We ran r2SCAN on Zr6FeAl2 on 4H-SiC(000-1) and found that its interface energy is 1.40 J/m².
We ran r²SCAN+rVV10 with HSE06 band edges on a hexagonal Co(0001)/orthorhombic RuP<sub>2</sub>(010) stack (remark: this method failed a lab check: a barrier's change between two metals on one substrate) and found that its electron barrier is 0.04 eV and its hole barrier is 1.01 eV.
We ran r²SCAN+rVV10 on Fm-3m TaC(100) on Pnma SnS(100) (remark: this method failed a lab check: work of separation) and found that its work of separation is 0.73 J/m².
We ran r2SCAN on TiCr2 on diamond(111) and found that its interface energy is 2.31 J/m².
We ran r2SCAN on the largely disordered BeW/a-Al<sub>2</sub>O<sub>3</sub> interface, interfacial oxygen 4.5 nm⁻² (remark: a learned potential made the glass) and found that its work function of the parted electrode is 4.739 eV.
When the CrPt/a-ZrO<sub>2</sub> interface is calculated with r²SCAN with HSE06 band edges (remark: a learned potential made the glass; doubtful), the hole barrier is 3.498 eV.
When monoclinic ScAl<sub>3</sub>N<sub>4</sub>(010) [wurtzite (11-20)] on a tetragonal BaCu<sub>2</sub>O<sub>2</sub>(100) substrate is calculated with r²SCAN+rVV10, the work of separation is 2.06 J/m², the shortest distance across is 1.85 Å and the interface dipole is 1.40 eV.
When a tetragonal BaSe<sub>3</sub>(001)/tetragonal In<sub>2</sub>S<sub>3</sub>(001) heterostructure is calculated with r²SCAN+rVV10 with HSE06 band edges, the valence offset (film less substrate) is -0.01 eV and the conduction offset (film less substrate) is -0.09 eV.